First-principles data

BiGaTeO6 (P312) / r²SCAN / shear modulus: 68.1 GPa / tensile modulus: 178 GPa / transverse contraction ratio: 0.30 / crystal density: 7.21 g/cm3 / bulk modulus: 147 GPa / universal anisotropic index: 0.77